bismuthinite (bismuth(III) sulfide) by DD-r2SCANH with spin-orbit coupling => Eg^dir − Eg (DD-r2SCANH) 0.02 eV
trigonal KSiBO₄ in #159 by DD-r2SCANH => Eg^dir − Eg (DD-r2SCANH) 0.00 eV
tetragonal beryllium metaphosphate in #122 by DD-r2SCANH => Eg^dir − Eg (DD-r2SCANH) 0.00 eV
BaCaIrH5 in P4/nmm by DD-r2SCANH with spin-orbit coupling => Eg^dir − Eg (DD-r2SCANH) 0.14 eV
orthorhombic caesium telluride in #62 by DD-r2SCANH with spin-orbit coupling => Eg^dir − Eg (DD-r2SCANH) 0.00 eV
Sr2NiH4 in Pnma by DD-r2SCANH with spin-orbit coupling => Eg^dir − Eg (DD-r2SCANH) 0.17 eV
rhombohedral magnesium indium selenide in #166 by DD-r2SCANH with spin-orbit coupling => Eg^dir − Eg (DD-r2SCANH) 0.00 eV
monoclinic Li₂YScO₄ in #13 by DD-r2SCANH with spin-orbit coupling => Eg^dir − Eg (DD-r2SCANH) 0.00 eV
Ba2GeS4 in Pnma by DD-r2SCANH with spin-orbit coupling => Eg^dir − Eg (DD-r2SCANH) 0.00 eV
CuBS2 in Pca21 by DD-r2SCANH with spin-orbit coupling => Eg^dir − Eg (DD-r2SCANH) 0.00 eV
monoclinic Rb₂KScF₆ in #14 by DD-r2SCANH with spin-orbit coupling => Eg^dir − Eg (DD-r2SCANH) 0.02 eV
rhombohedral NaBiAl₂O₆ in #146 by DD-r2SCANH with spin-orbit coupling => Eg^dir − Eg (DD-r2SCANH) 0.24 eV